Simulation summary

Compound, Symmetry, Case, observed, Method, Remark, Result
monoclinic Th2Rb7PSe10, "Cm, no. 8", -, -, HSE06, -, calculated VBM–CBM gap 2.6 eV
ZnSn2Cl6, C2/c, -, -, r2SCAN, -, V/N 28 Å³ per atom
monoclinic In4Bi2S9, "P2_1/m, no. 11", -, -, "AMSET without the carriers' screening of phonons (r2SCAN's bands fitted to HSE06's, with spin-orbit coupling)", -, "AMSET electron drift mobility at T = 900 K 2 cm²/(V s); peak n-type thermoelectric power factor S²σ at 900 K from AMSET 2.5 μW/(cm K²); AMSET thermopower at n = 10¹⁹ cm⁻³ and T = 900 K -446 μV K⁻¹; peak dimensionless figure of merit for electron carriers at 900 K with an assumed phonon thermal conductivity κph 0.21; μe (AMSET, 900 K, second-best axis) 1 cm²/(V s); 1/τ_POP (electrons, pure crystal, 900 K) 570.3 per ps"
tetragonal CuAg2AsSe4, "I-4, no. 82", -, -, HSE06+D3, -, calculated VBM–CBM gap 0.7 eV
trigonal Nb2ZrTe6, "P-31m, no. 162", -, -, r2SCAN+D4, -, volumetric mass density 6.72 g/cc; formation energy with respect to competing phases 47 meV per atom; N(EF) 0.54 per eV per atom
rhombohedral Pb3As2, "R-3m, no. 166", -, -, optB86b-vdW, -, volumetric mass density 8.82 g/cc; formation energy with respect to competing phases -15 meV per atom; N(EF) 0.20 per eV per atom
monocalcium aluminate-II, -, -, linear thermal expansion coefficient 6.8 10⁻⁶/K (273 to 1473 K), "r2SCAN, quasi-harmonic to first order", -, average linear CTE at 300 K (r2SCAN) 8.7 ×10⁻⁶ K⁻¹; linear thermal expansivity α averaged from 300 K to 1000 K using the r2SCAN meta-GGA 10.3 ×10⁻⁶ K⁻¹; average Grüneisen parameter at 300 K (r2SCAN) 0.96; r2SCAN thermal pressure coefficient at 300 K 2.19 MPa/K
monoclinic BeRe4CaB3, "Pc, no. 7", -, -, "a learned potential, on a structure that the potential relaxed and DFT didn't", -, "volume of the MLFF-optimized structure without DFT optimization 13.06 Å³ per atom; formation energy from a machine-learning potential on its own relaxed structure without DFT relaxation -0.145 eV atom⁻¹; machine-learned force field energy above the hull of competing phases (MLFF-optimised geometry, not optimised by DFT) 150 meV per atom"
Na2In2Sb7As, P21/m, -, -, HSEsol, -, calculated VBM–CBM gap 0.6 eV
hexagonal AlMg2SiB4, "P-6m2, no. 187", -, -, r2SCAN, -, energy width of the hyperbolic regime 0.78 eV; CIELAB chroma 12; lightness L* 82; a* 7; CIELAB b* 9; smallest principal plasma frequency ħω_p 1.31 eV
rhombohedral BeAlTiO6B, "R3, no. 146", -, -, r2SCAN+U, -, V/N 9 Å³ per atom
NaBeP, P-6m2, temperature: 300, -, "Boltzmann equation in PET-MAD, on a structure that the potential relaxed and DFT didn't", -, "coherence (tunnelling) conductivity normalised to total κL at 300 K (BTE, MLIP force constants) 0.00 %; MLIP-BTE ratio of four-phonon to total scattering for heat-conducting modes at T = 300 K 24.0 %; cutoff MFP giving half of the total lattice thermal conductivity at 300 K by the BTE with a machine-learned force field 26.1 nm; aa component of the lattice thermal conductivity tensor at 300 K (phonon Boltzmann equation, ML interatomic potential) 24.09 W m-1 K-1; lattice contribution to the thermal conductivity along b at 300 K (Boltzmann transport, ML interatomic potential) 24.09 W m-1 K-1; c-axis lattice thermal conductivity at 300 K from the Boltzmann transport equation with a machine-learned potential 6.40 W m-1 K-1"
tetragonal PdCuO2, "P4_2/mmc, no. 131", temperature: 300, -, "Boltzmann equation in PET-OMat, on a structure that the potential relaxed and DFT didn't", -, "coherence (tunnelling) conductivity normalised to total κL at 300 K (BTE, MLIP force constants) 2.00 %; MLIP-BTE ratio of four-phonon to total scattering for heat-conducting modes at T = 300 K 10.0 %; cutoff MFP giving half of the total lattice thermal conductivity at 300 K by the BTE with a machine-learned force field 106.6 nm; aa component of the lattice thermal conductivity tensor at 300 K (phonon Boltzmann equation, ML interatomic potential) 28.87 W m-1 K-1; lattice contribution to the thermal conductivity along b at 300 K (Boltzmann transport, ML interatomic potential) 28.87 W m-1 K-1; c-axis lattice thermal conductivity at 300 K from the Boltzmann transport equation with a machine-learned potential 34.73 W m-1 K-1"
Si3O6At, C2/m, -, -, G0W0 with the Bethe-Salpeter equation (from r2SCAN), -, "calculated optical band gap (G0W0-BSE) 1.97 eV; lowest zero-momentum exciton energy EX (G0W0/BSE) 2.01 eV; Eb (lowest singlet exciton, G0W0 QP levels) 2.42 eV"
rhombohedral NbBa2TlO6, "R-3, no. 148", -, -, HSE06, -, calculated minimum direct energy gap 3.97 eV; volumetric mass density 7.50 g/cc; formation energy with respect to competing phases -26 meV per atom
Mg3InH2, P4mm, -, -, r2SCAN, -, total magnetic moment per atom 0.0 μ_B/atom
rhombohedral ZrMgN2, "R-3m, no. 166", -, -, r2SCAN, -, total magnetic moment per atom 0.0 μ_B/atom
orthorhombic Pd3Cu2O5, "Cccm, no. 66", temperature: 300, -, Boltzmann equation in r2SCAN+U, -, "mean relative phonon linewidth at 300 K (BTE, r2SCAN+U) 0.49 %; wave-like tunneling fraction of the lattice thermal conductivity at 300 K from the Boltzmann transport equation with r2SCAN+U 1.11 %"
monoclinic Al2Ga2Au3CuTe8, "P2/m, no. 10", -, -, r2SCAN, -, V/N 30 Å³ per atom
tetragonal silicon phosphide, "I4/m, no. 87", (100) face, -, r2SCAN, -, electron work function 5.2 eV
orthorhombic Tm3S4, "Cmmm, no. 65", -, -, r2SCAN, 4f moments left out, total magnetic moment per atom 0.0 μ_B/atom
tetragonal silicon diselenide, "I-42d, no. 122", -, -, r2SCAN+rVV10, -, total magnetic moment per atom 0.0 μ_B/atom
trigonal Ta2Al2Li2O9, "P-3c1, no. 165", -, -, r2SCAN, -, formation enthalpy -3.0 eV atom⁻¹
tetragonal In4AgRh5, "P4/m, no. 83", -, -, "Meep, on r2SCAN", -, photomask dense-line image contrast 99.3 %; reticle-induced offset in best focus between two pitches 6.7 nm
Ti6PdAs, Pm-3, -, -, "r2SCAN, quasi-harmonic to first order", -, average linear CTE at 300 K (r2SCAN) 9.7 ×10⁻⁶ K⁻¹; linear thermal expansivity α averaged from 300 K to 1000 K using the r2SCAN meta-GGA 10.4 ×10⁻⁶ K⁻¹; average Grüneisen parameter at 300 K (r2SCAN) 1.60; r2SCAN thermal pressure coefficient at 300 K 3.97 MPa/K
spinel Sc2CdS4, -, -, -, "r2SCAN+rVV10 with independent particles and HSE06's gap, where absorption reaches 1 per μm", -, absorption onset (α = 1 μm⁻¹) 2.19 eV
monoclinic NiCu2GeO4, "C2/m, no. 12", temperature: 300, -, HSE06, -, "relative weight of the four-phonon channel in the scattering of phonons that carry heat, from HSE06-based Boltzmann transport at 300 K 9.5 %; MFP below which phonons contribute 50% of κ_lat at 300 K (HSE06, BTE) 148.0 nm; HSE06 isotope effect P = κ_pure/κ_nat − 1 on the lattice thermal conductivity at 300 K 3.2 %"
orthorhombic red lead, "Pbam, no. 55", -, -, HSE06 with spin-orbit coupling, -, minimum direct gap minus fundamental gap from HSE06 with spin-orbit coupling 0.72 eV; Eg(HSE06) − Eg(HSE06+SOC) 0.05 eV
TmCuZnS3, R3m, -, -, r2SCAN+rVV10, 4f levels left out, calculated VBM–CBM gap 1.6 eV
orthorhombic Re2MoMg2O12, "Pbcn, no. 60", no spin, -, r2SCAN, -, volumetric mass density 4.07 g/cc; atomisation energy per atom 5.62 eV atom⁻¹
rhombohedral PdNiO3, "R-3, no. 148", "gap: own, wavelength: 496, thickness: 200", -, "r2SCAN+U with independent particles and r2SCAN+U's gap, where absorption reaches 1 per μm", "by direct transitions alone, 0.14 eV above the indirect gap", absorption onset (α = 1 μm⁻¹) 1.85 eV
BaAuSbTe3, P21/c, -, -, r2SCAN, -, shear modulus 14 GPa; Young's modulus 36 GPa